Cu<sub>7</sub>La<sub>4</sub>Sr<sub>3</sub>O<sub>21</sub> (R3) by DFT-r2SCAN -> E<sub>form</sub> -1.98 eV/atom
TlAs<sub>4</sub>O<sub>6</sub>I (P6/mmm) by r2SCAN+rVV10 -> cell volume per atom 18.4 Å3/atom
Σ5(310) GB in Fe with two B solutes by PBE -> GB segregation energy -2.74 eV per solute, embrittling potency -1.14 eV per solute, grain-boundary expansion e<sub>GB</sub> 0.508 Å
ThNI (P4/nmm) by DFT-HSE06 -> calculated direct gap E<sub>g</sub>^dir 3.65 eV